| compound | symmetry | case | theory | remark | result | experiment |
|---|---|---|---|---|---|---|
| monoclinic CoCr₃Te₈ | C2/m | two-dimensional crystal, 1-layer | HSE06 | - | density of states within about 0.2 eV of the Fermi level 0.381 states/eV per atom; spin polarisation near the Fermi level 18.19 %; largest spin moment on one atom 3.221 μB | - |
| monoclinic O₄RhTa(001) | P2/c | 5.1 Å thick | r2SCAN | - | electron affinity 5.38 eV | - |
| La8SiBi5 | I-4 | neutral O interstitial, 28-atom cell, from the pure elements | r2SCAN+D3(BJ)-ATM | doubtful: it includes the strain energy of another functional's geometry | formation energy -5.02 eV | - |
| orthorhombic CdSe₃TeZn₃ | Imm2 | - | PBEsol | - | formation energy -0.55 eV/atom | - |
| rhombohedral AgCo₇Ta₄ | R-3m | neutral cobalt monovacancy (next to 6 Co), supercell size: 36 atoms | r2SCAN | - | density of states within about 0.4 eV of the Fermi level 1.017 states/eV per atom; spin polarisation near the Fermi level -1.48 %; largest spin moment on one atom 1.764 μB | - |
| Ta2BP | P63/mmc | neutral P vacancy, 32-atom cell, from the pure elements | HSE06 | doubtful: it includes the strain energy of another functional's geometry | formation energy 3.93 eV | - |
| monoclinic HgSe₄TeZn₄ | Cm | - | PET-OMat-S+D3(BJ) (machine-learned potential) | - | volume 24.9 Å³/atom | - |
| cubic Ca₃In₄Ni₄(001) | I-43m | 7.7 Å thick | LDA | - | density of states within about 0.2 eV of the Fermi level 0.773 states/eV per atom | - |
| orthorhombic Hf₃Ir₆ScY₂ | Immm | - | r2SCAN | - | transverse speed of sound in a polycrystal 1.616 km/s; elastic Debye temperature 207.7 K | - |
| monoclinic CdCsInP₂(100) | C2/m | 13.7 Å thick | sX-LDA | - | calculated smallest direct gap 1.008 eV | - |
| Y4Cu4O4SeS3 | I4mm | - | HSE06 | - | hole mass (harmonic mean over directions) 0.711 m_e; energy of mixing from YCuOSe and YCuOS in the P4/nmm structure 2.115 meV/atom | - |
| monoclinic CuFrLi₂Na₂P₂ | C2/m | - | HSE06 | doubtful: the cell and its end members may not have kept one structure | energy of mixing from FrNa2Cu3P2 and FrNa2Li3P2 in the R-3m structure -16.53 meV/atom | - |
| monoclinic Se₄TeZr | C2/m | neutral zirconium monovacancy, supercell size: 36 atoms | r2SCAN+D3(BJ) | doubtful: the cell, or its vacuum, may be too small for this result | calculated widest gap near the Fermi level 0.526 eV; calculated gap between filled and empty levels 0.526 eV | - |
| monoclinic IrY₈Zn₂ | C2/m | - | PET-OMat-S (machine-learned potential) | without LO-TO splitting | highest zone-center phonon 177 cm-1 | - |
| trigonal S₅Se₃V₂W₂ | P3m1 | - | r2SCAN+D3(BJ) | - | formation energy -0.92 eV/atom | - |
| monoclinic Al₄As₂GaP₃(010) | Cm | 7.8 Å thick | HSE06 | - | electron affinity 4.01 eV | - |
| InAu2SnBi | C2/m | (010) surface, 8.9 Å film | LDA | doubtful | density of states within about 0.2 eV of the Fermi level 0.306 states/eV per atom | - |
| monoclinic CaRb₂Se₄Zn₂(010) | C2/m | 6.2 Å thick | LDA | - | ionization potential 3.70 eV | - |
| Pd5Sn7 | I4mm | neutral Pd vacancy (5-fold site), 36-atom cell | PBEsol | - | density of states within about 0.4 eV of the Fermi level 0.375 states/eV per atom | - |
| tetragonal Cu₂NbZn₃ | P4/mmm | - | r2SCAN | - | volume 13.6 Å³/atom | - |
| trigonal Al₈YZr₃ | P3m1 | neutral aluminum monovacancy (site 2 of 4), 36-atom host supercell, chemical potentials taken from the elemental phases | PET-OMat-S (machine-learned potential) | - | formation energy 2.02 eV | - |
| tetragonal Ge₂IrMgSr | I-4m2 | antimony atom occupying a germanium lattice site, site fraction 1/10 | r2SCAN | - | lattice constant a 4.264 Å; lattice constant c 11.32 Å; mean distance from the doped site to its 5 nearest neighbours 2.763 Å; change in volume per atom 1.944 % | - |
| tetragonal GeRu₄SnZn₂ | P4/mmm | - | BEEF-vdW | - | density of states within about 0.4 eV of the Fermi level 0.919 states/eV per atom | - |
| monoclinic Al₂Ga₃NP₄(010) | Cm | 3.7 Å thick | SevenNet-0 (machine-learned potential) | - | surface energy 0.50 J/m2 | - |
| hexagonal Sb₂Ti₆V | P-62m | neutral vanadium-on-antimony antisite, supercell size: 27 atoms | PBEsol | - | density of states within about 0.4 eV of the Fermi level 1.104 states/eV per atom | - |
| orthorhombic Mo₂S₈TiW | Imm2 | neutral sulfur-on-molybdenum antisite, supercell size: 24 atoms | LDA | - | density of states within about 0.4 eV of the Fermi level 0.425 states/eV per atom | - |
| orthorhombic SiSe2 | Ibam | Cd substituting for Si, 1 in 12 | r2SCANh | - | calculated widest gap near the Fermi level 2.028 eV; net spin moment of the cell 2 μB; largest spin moment on one atom 0.268 μB | undoped SiSe2 (phase not stated): band gap = 2.4 eV |
| tetragonal Ge₇Rh₅ | I4mm | neutral germanium-on-rhodium antisite (5-fold site), supercell size: 36 atoms | optB88-vdW | - | density of states within about 0.4 eV of the Fermi level 0.364 states/eV per atom | - |
| NiCuF6 | R-3 | (11-20) surface, 12.2 Å film | HSE06 | doubtful | largest spin moment on one atom 2.180 μB | - |
| rhombohedral Ni₄Ti₃ | R-3 | rhodium atom occupying a titanium lattice site, site fraction 1/12 | LDA | - | density of states within about 0.4 eV of the Fermi level 0.861 states/eV per atom | - |
| Ag2CdZn3Ga2S8 | P1 | - | HSE06 | - | calculated widest gap near the Fermi level 2.627 eV; calculated gap between filled and empty levels 2.627 eV | - |
| In7GaTe3Se5 | P3m1 | neutral Se vacancy (site 3 of 5), 48-atom cell | HSE06+D3(BJ) | - | calculated widest gap near the Fermi level 0.685 eV; calculated gap between filled and empty levels 0.685 eV | - |